Calculated properties

When gaseous GaCl(OMe)⁻ (singlet, anion of: chloro(methoxo)gallium) is calculated with ωB97X-D3(BJ), the distance between the gallium and chlorine atoms is 2.432 Å, the distance between the gallium and oxygen atoms is 1.881 Å and the Cl-Ga-O bond angle is 99 °. When gaseous GaCl2(NSi2H6)⁻ (doublet, anion of: dichloro(disilylamido)gallium) is calculated with ωB97X-D3(BJ), the Ga–Cl distance (center to ligand) is 2.259 Å, the distance between the gallium and nitrogen atoms is 1.929 Å, the ∠Cl–Ga–Cl is 109 °, the θ<sub>min</sub>(Cl–Ga–N) is 104 ° and the maximum bond angle θ(Cl-Ga-N) is 105 °. When gaseous GaCl2(dmae) (dmae: 2-dimethylaminoethoxo) is calculated with PBE0-D3(BJ), the Ga-Cl bond distance, center to ligand is 2.154 Å, the Ga-O bond distance, center to ligand is 1.810 Å, the Ga-N bond distance, center to ligand is 2.077 Å, the IAO partial charge of the central Ga atom is 0.90 e and the net atomic charge of the central gallium atom by Bader partitioning is 1.74 e. We ran PBE0-D3(BJ) on gaseous GaCl2(StBu) and found that its Ga-Cl bond distance, center to ligand is 2.122 Å, its Ga-S bond distance, center to ligand is 2.155 Å, its IAO partial charge of the central Ga atom is 0.69 e and its net atomic charge of the central gallium atom by Bader partitioning is 1.47 e. We ran ωB97X-D3(BJ) on gaseous GaCl(NH3)⁻ (doublet, in loosely held pieces, anion of: amminechlorogallium) (remark: the ion is at best metastable) and found that its distance between the gallium and chlorine atoms is 2.395 Å and its distance between the gallium and nitrogen atoms is 3.267 Å. We ran PBE0-D3(BJ) on gaseous GaCl3(OMe2) and found that its Ga-Cl bond distance, center to ligand is 2.136 Å, its Ga-O bond distance, center to ligand is 2.038 Å, its IAO partial charge of the central Ga atom is 0.80 e and its net atomic charge of the central gallium atom by Bader partitioning is 1.70 e. We ran ωB97X-D3(BJ) on gaseous GaCl⁻ (doublet, anion of: gallium monochloride) and found that its distance between the gallium and chlorine atoms is 2.373 Å. When gaseous GaCl3(AsH3) (name: (arsine)trichlorogallium) is calculated with ωB97X-D3(BJ), the Ga–Cl distance (center to ligand) is 2.148 Å, the distance between the gallium and arsenic atoms is 2.535 Å, the As-Ga-Cl bond angle is 100 ° and the ∠Cl–Ga–Cl is 117 °.